[HSE06-D3//r2SCAN+rVV10] N2H4 on the siloxane-terminated α-quartz SiO2(0001) surface, associative (non-dissociative) adsorption at 0.70 nm⁻² (remark: not checked against measurements): E_ads (negative for stable adsorption) = -0.33 eV
[optB86b-vdW on r2SCAN geometries] TiB2 in P6/mmm, Ag migration by the vacancy mechanism, on Ti's site, paired with a vacancy of Ti (remark: the same calculation in r2SCAN missed its lab check; may not be converged with the cell's size): activation energy for diffusion with a frozen-in vacancy concentration = 5.01 eV
[r2SCAN on HSE06 geometries] zinc-blende GaAs in F-43m, N on As's site next to a vacancy of Ga, charge -2, spin 1/2, about C1 symmetry, nucleus: Ga with 4 As at 2.46 to 2.50 Å, 2.47 Å from the atom with the most spin: net spin within the atom's Voronoi cell = 0.032 electrons
[HSE06] Si2N2O in Cmc2_1, Si-site Fe (FeSi), charge -1, spin 5/2, about C1 symmetry, nucleus: Si with 1 O at 1.58 Å and 3 N at 1.73 to 1.74 Å, 3.18 Å from the atom with the most spin (remark: the isotropic part lacks core polarization): ²⁹Si a_iso = -5.01 MHz, A_dip(²⁹Si) (A∥ = A_iso + 2A_dip) = -0.77 MHz
[DD-r2SCAN] wurtzite AlN in P63mc, Cr on Al's site, in its lowest form at each charge (remark: not checked against measurements): (0/1−) level relative to the valence band maximum = 4.12 eV, linear pressure coefficient of ε(0/-1) − E_VBM = 21 meV/GPa, pressure coefficient of E_C − ε(0/-1) = 23 meV/GPa
[HSE06//r2SCAN+rVV10] rearranged, fluorinated (-111) surface of monoclinic HfO2 with fluorine on it, after exchange of 1.5 oxygen atoms per square nanometer for 2 F each, removal of one surface atom as HfF4(g), surface unit cell of 1.31 nm² (remark: not checked against measurements; a rebuilt layer, which a real surface needn't reach; an upper bound): minimum removal energy over the sites sampled, any ligands coming from the surface = 2.05 eV
[rev-vdW-DF2//r2SCAN+rVV10] clean (0001) surface of ruthenium, reaction [S]* + HfCl4 → Cl* + [S]HfCl3* at a full inhibitor layer of benzenethiol (bound by PhSH → C6H5* + S* + ½ H2; 1.9 per nm²), 1.57 nm² surface unit cell (remark: not checked against measurements; the separated products may be too high): reaction energy to the fully separated products, referenced to the separated reactants = 4.48 eV
[r2SCAN+rVV10] orthorhombic (Pca2_1) Hf0.5Zr0.5O2(001) ferroelectric capacitor with O-terminated IrO2(100) electrodes at zero bias, 8 cation planes thick, ordered alloy, rutile IrO2 strained to fit the film, abrupt single-domain model, polarization counted from cubic fluorite, polarized from bottom to top, with one O moved from the film's outermost layer into the electrode at the bottom interface, one per 79 Å², neutral cell, planes counted from the interface that the polarization points away from (remark: not checked against measurements; the defect is spread over several sites; the film became distorted at an interface): average cation Bader charge in cation layer 1 = 2.63 e, average cation Bader charge in cation layer 2 = 2.67 e, average cation Bader charge in cation layer 3 = 2.67 e, average cation Bader charge in cation layer 4 = 2.67 e, average cation Bader charge in cation layer 5 = 2.67 e, average cation Bader charge in cation layer 6 = 2.67 e
[r2SCAN+rVV10 on rescaled r2SCAN geometries] TiAl3 in I4/mmm, V_Al–B complex, most favorable of the nonequivalent Al sites, B surrounded by 4 Ti and 8 Al, counting the cost of creating the vacancy, B supplied by B2H6 with H2 evolution, Al chemical potential from its elemental phase (remark: not checked against measurements): dissolution energy neglecting zero-point vibrations = 1.74 eV, energy of dissolution (r2SCAN ZPVE included) = 1.34 eV
[r2SCAN+rVV10] Ge(100)-(2×1) surface made up of H–Ge–Ge–OH dimers with all OH groups on one side of the row, band of the bend of GeH bonded to three Ge (8 modes per cell), 1.3 nm² supercell: intensity-weighted band center in the harmonic approximation = 549 1/cm, harmonic frequency of the deuterated isotopologue (D replacing H) = 392 1/cm
[r2SCAN-D4/SMD//B3LYP-D4] HF-induced splitting of Si(OH)2F-OSiH3 (SiO2 model cluster) at its Si–O bond under aqueous conditions, no further explicit waters, etchant at 1 mol/L, associative path (remark: this method missed its lab check; in ωB97M-V/SMD it lies below a neighboring minimum, so is no barrier from that side; the vibrations don't confirm a saddle): free energy of the third transition state (Si-O bond breaking) with respect to the isolated reactants at 25 °C = 18.6 kJ mol⁻¹
[r2SCAN+rVV10] (110)-oriented SrTiO3/SrZrO3 perovskite superlattice, m = 1 and n = 1 cation layers, stress σ = 0, P21 (remark: not checked against measurements): O-projected weight of the valence band edge = 0.96, normalised weight w_Ti at the conduction band edge = 0.74, normalised weight w_Zr at the conduction band edge = 0.18